First-principles data

Calculations on cleavage along a (111) plane doped with Cr at Co sites in CoSi$_2$ (Fm$\bar{3}$m, #225) (fluorite-type structure, 2.05 Cr per nm² or 1 per 4 primitive cells of the plane, neutral cell, cut between atomic planes 1.53 Å apart, with Si outermost on both sides) with r²SCAN+rVV10 on r²SCAN geometries (remark: not checked against measurements) yield a segregation energy per Cr atom from the bulk to the relaxed fracture surface (negative for an embrittler) of -0.76 eV, a relative change in relaxed work of separation with respect to the pure crystal of -6.5 % and a relaxed work of separation W$_{sep}$ (both surfaces combined) of 3.59 J/m^2.